amorphous InGaZnO4 quenched at 3 K/ps, In atom (bonded to 6 O; 3.19 Å from the defect) at interstitial H (charge -1; as H on metal; nearest metals Ga at 1.6 Å, Zn at 1.8 Å, Zn at 2.5 Å, Ga at 2.6 Å and Zn at 2.7 Å) | r²SCAN (remark: not checked against measurements; a learned potential made the glass; usually not the lowest form at this charge; without the cell's charged background, about 0.2 eV higher per unit of positive charge; with the core hole its sign may differ) | initial-state In 1s binding-energy shift (relative to its element's mean in the defect-free film) -0.21 eV | initial-state In 1s binding-energy shift (relative to the same atom without the defect) -0.02 eV